{"compound": "CsBi2Br7 (cesium bismuth bromide)", "space_group": "P-1", "system": "n-type carriers", "method": "HSE06 + SOC", "Seebeck coefficient α for a doping density of 1e+18/cm³ at room temperature [uV/K]": -689, "Seebeck coefficient α for a doping density of 1e+19/cm³ at room temperature [uV/K]": -490, "Seebeck coefficient α for a doping density of 1e+20/cm³ at room temperature [uV/K]": -290, "Seebeck coefficient α for a doping density of 1e+21/cm³ at room temperature [uV/K]": -77}
{"compound": "LaBiO3 (lanthanum bismuth oxide)", "space_group": "Pnma", "system": "n-type carriers", "method": "r²SCAN + SOC", "Seebeck coefficient α for a doping density of 1e+18/cm³ at room temperature [uV/K]": -677, "Seebeck coefficient α for a doping density of 1e+19/cm³ at room temperature [uV/K]": -479, "Seebeck coefficient α for a doping density of 1e+20/cm³ at room temperature [uV/K]": -286, "Seebeck coefficient α for a doping density of 1e+21/cm³ at room temperature [uV/K]": -123}
{"compound": "CaLa4Cu6S10 (calcium lanthanum copper sulfide)", "space_group": "P-1", "system": "holes", "method": "HSE06 + SOC", "Seebeck coefficient α for a doping density of 1e+18/cm³ at room temperature [uV/K]": 480, "Seebeck coefficient α for a doping density of 1e+19/cm³ at room temperature [uV/K]": 288, "Seebeck coefficient α for a doping density of 1e+20/cm³ at room temperature [uV/K]": 132, "Seebeck coefficient α for a doping density of 1e+21/cm³ at room temperature [uV/K]": 41}
{"compound": "SrYAuSe3 (strontium yttrium gold selenide)", "space_group": "P2_1/m", "system": "n-type carriers", "method": "HSE06 + SOC", "Seebeck coefficient α for a doping density of 1e+18/cm³ at room temperature [uV/K]": -434, "Seebeck coefficient α for a doping density of 1e+19/cm³ at room temperature [uV/K]": -247, "Seebeck coefficient α for a doping density of 1e+20/cm³ at room temperature [uV/K]": -86}
{"compound": "double perovskite NaLa2TaO6", "system": "holes", "method": "r²SCAN + SOC", "Seebeck coefficient α for a doping density of 1e+18/cm³ at room temperature [uV/K]": 758, "Seebeck coefficient α for a doping density of 1e+19/cm³ at room temperature [uV/K]": 559, "Seebeck coefficient α for a doping density of 1e+20/cm³ at room temperature [uV/K]": 361, "Seebeck coefficient α for a doping density of 1e+21/cm³ at room temperature [uV/K]": 168}
{"compound": "BaZrV2O8", "space_group": "P-3m1", "system": "holes", "method": "HSE06 + SOC", "Seebeck coefficient α for a doping density of 1e+18/cm³ at room temperature [uV/K]": 626, "Seebeck coefficient α for a doping density of 1e+19/cm³ at room temperature [uV/K]": 428, "Seebeck coefficient α for a doping density of 1e+20/cm³ at room temperature [uV/K]": 230, "Seebeck coefficient α for a doping density of 1e+21/cm³ at room temperature [uV/K]": 74}
{"compound": "Ba8PtSi2O14", "space_group": "C2/m", "system": "n-type carriers", "method": "r²SCAN + SOC", "Seebeck coefficient α for a doping density of 1e+18/cm³ at room temperature [uV/K]": -705, "Seebeck coefficient α for a doping density of 1e+19/cm³ at room temperature [uV/K]": -506, "Seebeck coefficient α for a doping density of 1e+20/cm³ at room temperature [uV/K]": -307, "Seebeck coefficient α for a doping density of 1e+21/cm³ at room temperature [uV/K]": -100}
{"compound": "Y4Ti3O12 (yttrium titanium oxide)", "space_group": "P-1", "system": "n-type carriers", "method": "HSE06 + SOC", "remark": "The electrons are so heavy that they may hop rather than move in bands, which the calculation assumes", "Seebeck coefficient α for a doping density of 1e+18/cm³ at room temperature [uV/K]": -717, "Seebeck coefficient α for a doping density of 1e+19/cm³ at room temperature [uV/K]": -518, "Seebeck coefficient α for a doping density of 1e+20/cm³ at room temperature [uV/K]": -319, "Seebeck coefficient α for a doping density of 1e+21/cm³ at room temperature [uV/K]": -110}
{"compound": "X2-Lu2SiO5", "system": "holes", "method": "r²SCAN + SOC", "Seebeck coefficient α for a doping density of 1e+18/cm³ at room temperature [uV/K]": 741, "Seebeck coefficient α for a doping density of 1e+19/cm³ at room temperature [uV/K]": 542, "Seebeck coefficient α for a doping density of 1e+20/cm³ at room temperature [uV/K]": 343, "Seebeck coefficient α for a doping density of 1e+21/cm³ at room temperature [uV/K]": 134}
{"compound": "Rb2PtC2 (rubidium platinum carbide)", "space_group": "P-3m1", "system": "n-type carriers", "method": "HSE06 + SOC", "Seebeck coefficient α for a doping density of 1e+18/cm³ at room temperature [uV/K]": -492, "Seebeck coefficient α for a doping density of 1e+19/cm³ at room temperature [uV/K]": -296, "Seebeck coefficient α for a doping density of 1e+20/cm³ at room temperature [uV/K]": -124, "Seebeck coefficient α for a doping density of 1e+21/cm³ at room temperature [uV/K]": -35}
{"compound": "NaCa2IO6", "space_group": "P21/c", "system": "holes", "method": "HSE06 + SOC", "remark": "The holes are so heavy that they may hop rather than move in bands, which the calculation assumes", "Seebeck coefficient α for a doping density of 1e+18/cm³ at room temperature [uV/K]": 833, "Seebeck coefficient α for a doping density of 1e+19/cm³ at room temperature [uV/K]": 634, "Seebeck coefficient α for a doping density of 1e+20/cm³ at room temperature [uV/K]": 436, "Seebeck coefficient α for a doping density of 1e+21/cm³ at room temperature [uV/K]": 235}
{"compound": "SrTiO3 (strontium titanium oxide)", "space_group": "Imma", "system": "n-type carriers", "method": "r²SCAN + SOC", "Seebeck coefficient α for a doping density of 1e+18/cm³ at room temperature [uV/K]": -611, "Seebeck coefficient α for a doping density of 1e+19/cm³ at room temperature [uV/K]": -414, "Seebeck coefficient α for a doping density of 1e+20/cm³ at room temperature [uV/K]": -226, "Seebeck coefficient α for a doping density of 1e+21/cm³ at room temperature [uV/K]": -84}